First-principles data

ordered Cd$_{0.8}$Zn$_{0.2}$S (I-4m2, tetragonal) by PET-OMat-S+D3(BJ) (machine-learned potential) => lowest q = 0 optical phonon frequency ν$_{opt}$ (minus sign if imaginary) 40.41 cm⁻¹
ordered Mg$_{0.5}$Cd$_{0.5}$SiP$_{2}$ (I-4, tetragonal), +2.4% biaxial strain in the (001) plane by PET-MAD-S 1.6 (machine-learned potential) => lowest q = 0 optical phonon frequency ν$_{opt}$ (minus sign if imaginary) 93.14 cm⁻¹
ordered Zn$_{0.25}$Cd$_{0.75}$S (I-42m, tetragonal) by r2SCAN => lowest q = 0 optical phonon frequency ν$_{opt}$ (minus sign if imaginary) 59.04 cm⁻¹, ⟨ε$_{∞}$⟩ 5.509, directionally averaged long-wavelength refractive index 2.347
Ag1 Cd1 Ge1 Na1 O4 (I-4, tetragonal) by HSE06 => lowest q = 0 optical phonon frequency ν$_{opt}$ (minus sign if imaginary) 55.74 cm⁻¹